monoclinic Au2Ag2AsP3O8 (Pm, No. 6) by optB88-vdW (remark: doubtful: it includes the strain energy of another functional's geometry) => energy of mixing ΔE_mix (reference states: AgAuP2O4 and AgAuAs2O4, both in space group Pm) 21.02 meV/atom
rhombohedral InTlSr2I6 (R3, No. 146), V_Sr× center (site 1 of 2), 30-atom cell by HSE => calculated largest energy gap near the Fermi level 1.994 eV, calculated gap between the highest occupied and lowest unoccupied levels 1.994 eV
orthorhombic Al3In2PSb4 (Imm2, No. 44), V_Al× center (site 2 of 3), 50-atom cell by HSEsol (remark: doubtful) => total spin magnetic moment of the cell 1 μ_B
tetragonal Rh4ScLa2P3 (P-4m2, No. 115), Sb_P center (8-fold site), 1 in 12 by GAM => electronic DOS in a window of about ±0.4 eV centered on the Fermi energy 0.686 states/eV per atom
PdCu2Se4 (Imma), neutral Pd vacancy, 28-atom cell by r²SCAN+SOC => electronic DOS in a window of about ±0.4 eV centered on the Fermi energy 0.519 states/eV per atom
(10-10)-oriented hexagonal Al3NiTi2 surface (P6_3/mmc, No. 194), 4.4 Å film by LDA (remark: doubtful: it includes the strain energy of another functional's geometry) => surface energy γ 2.00 J/m^2
Ti4Cr2C3N3 (P3m1), Cl substituting for C (site 3 of 3), 1 in 12 by GGA-PBEsol => a-axis lattice constant 3.006 Å, length of lattice vector c 14.44 Å, mean distance between the dopant and its 6 nearest neighbours 2.351 Å, volumetric strain based on volume per atom 1.735 %
stannite SnFeCu2S4, Cd_Cu center, 1 in 8 by PBEsol+DMFT (remark: not the ground state) => largest local d moment surviving at long times in the paramagnet 3.817 μ_B, maximum short-time (τ = 0) d-shell moment 3.871 μ_B
(110)-oriented tetragonal PdIr4Sc5 surface (P4/mmm, No. 123), 8.9 Å film by BEEF-vdW (remark: doubtful: it includes the strain energy of another functional's geometry) => surface energy γ 1.74 J/m^2
rhombohedral Pd20Te7 (R-3, No. 148), Fe_Pd center (site 1 of 4), 1 in 20 by HSE => total spin magnetic moment of the cell 4.018 μ_B, max. atomic spin moment ms 3.393 μ_B
trigonal ScGe2BiSe5 (P3m1, No. 156), Ag_Ge center (site 2 of 2), 1 in 8 by r²SCAN+rVV10 => a-axis lattice constant 3.898 Å, length of lattice vector c 17.07 Å, mean distance between the dopant and its 3 nearest neighbours 2.616 Å, volumetric strain based on volume per atom -1.432 %
(010)-oriented monoclinic Pb4SSeTe2 surface (Cm, No. 8), 6.6 Å film by sX-LDA => E_vac − E_VBM 4.85 eV
Sc2HfPt9 (P4/mmm), neutral Sc vacancy, 24-atom cell, from the pure elements by PET-MAD-S 1.6 (machine-learned potential) => defect formation energy 5.05 eV
monoclinic GaZr2Hf2Si (C2, No. 5) by r²SCAN => electronic DOS in a window of about ±0.4 eV centered on the Fermi energy 0.736 states/eV per atom, G_VRH 81.85 GPa, isotropic Young's modulus in the Voigt–Reuss–Hill (VRH) scheme 202.2 GPa, energy of mixing ΔE_mix (reference states: Zr4GaSi and Hf4GaSi, both in space group I422) 5.019 meV/atom, Poisson's ratio (Hill) 0.235, speed of sound (longitudinal, polycrystalline) 5.113 km s⁻¹
tetragonal ordered Sn0.125Ge0.625Si0.25 (I-4, No. 82) by GGA-PBEsol => bulk modulus B0 70 GPa
tetragonal Ga3Fe (P4_2/mnm, No. 136), Os_Fe center, 1 in 8 by r²SCAN => a-axis lattice constant 6.225 Å, length of lattice vector c 6.540 Å, mean distance between the dopant and its 9 nearest neighbours 2.529 Å, volumetric strain based on volume per atom 1.979 %